PBE+D3(BJ) run on triclinic WMoS₂Se₂ (P1, triclinic), Vac_S⁰ (site 3 of 4), vs. pure elements, 24 atoms/cell (remark: doubtful: it relaxed to a cell whose proportions differ from the given one's by over 8%) finished: defect formation energy = 3.58 eV
DFT-r2SCAN run on tetragonal In₂TeSe (P4/mmm, tetragonal), Seᵢ⁰, vs. pure elements, 32 atoms/cell (remark: doubtful: it includes the strain energy of another functional's geometry) finished: defect formation energy = 0.44 eV
MACE-MPA-0 (machine-learned potential) run on YAl2N3 (P-3m1), neutral Y vacancy, 24-atom cell, from the pure elements finished: defect formation energy = 5.17 eV
DFT-PBE run on B82-Zr2Al (P63/mmc), neutral Al-on-Zr antisite (14-fold site), 36-atom cell, Zr-rich (remark: doubtful: it includes the strain energy of another functional's geometry) finished: defect formation energy = 0.62 eV
revPBE+D3(BJ) run on monoclinic BaCaSb₄ (Pm, monoclinic), Vac_Sb⁰ (site 3 of 4), vs. pure elements, 24 atoms/cell (remark: doubtful: it includes the strain energy of another functional's geometry) finished: defect formation energy = 1.12 eV
DFT (LDA) run on monoclinic Si₂GeN₄ (P2₁/m, monoclinic), Si_Ge⁰, vs. pure elements, 42 atoms/cell (remark: doubtful: it includes the strain energy of another functional's geometry) finished: defect formation energy = -2.22 eV
DFT-r2SCAN run on trigonal Sn₃Ge₅ (P3m1, trigonal), Vac_Sn⁰ (site 2 of 3), Sn-rich environment, 32 atoms per supercell (remark: doubtful: it includes the strain energy of another functional's geometry) finished: defect formation energy = 2.71 eV
MACE-MPA-0+D3(BJ) (machine-learned potential) run on trigonal Hf₂ZrSe₆ (P3̄m1, trigonal), Vac_Se⁰ (site 3 of 3), vs. pure elements, 36 atoms/cell finished: defect formation energy = 3.30 eV
MACE-MPA-0 (machine-learned potential) run on rhombohedral zinc metasilicate (R32, rhombohedral), Vac_Si⁰, vs. pure elements, 40 atoms/cell finished: defect formation energy = 10.37 eV
MACE-MPA-0 (machine-learned potential) run on cubic TbLaCo₄ (F4̄3m, cubic), La_Tb⁰, vs. pure elements, 24 atoms/cell finished: defect formation energy = 0.25 eV
r2SCAN+D4 run on Cd2Zn4S3Te3 (Cm), neutral Te vacancy (site 1 of 3), 36-atom cell, from the pure elements finished: defect formation energy = 2.86 eV
DFT (LDA) run on galena (lead sulfide) (Fm3̄m, cubic), Liᵢ⁰, Pb-rich environment, 32 atoms per supercell (remark: doubtful: it includes the strain energy of another functional's geometry) finished: defect formation energy = -0.79 eV